Simulation summary

hexagonal Mg2PdAl (space group P6_3/mmc); r2SCAN; DOS within ~0.4 eV of EF: 0.299 states/eV per atom
VCrN (space group P-31m), 2 + 2 superlattice; LDA; DOS within ~0.4 eV of EF: 0.874 states/eV per atom
orthorhombic MoWCr10 (space group Pmmm), superlattice with a 1 + 1 repeat; r2SCAN; DOS within ~0.4 eV of EF: 0.673 states/eV per atom
rhombohedral Ca2La2Zn2Al (space group R3m), superlattice with a 4 + 4 repeat; r2SCAN; DOS within ~0.4 eV of EF: 0.822 states/eV per atom